Simulation summary

formula	system	method	remark	absorption energy of B relative to BH3(g) − 3/2 H2(g) (negative = exothermic) [eV]	energy relative to the adsorbed state B* [eV]
subsurface B_i below the stepped Ru(10-15) surface	B: 1.0 at./nm², strongest-binding site 2.15–4.3 Å deep	RPBE on rescaled rev-vdW-DF2 geometries	the same calculation in rev-vdW-DF2 missed its lab check on pure metals	0.01	1.60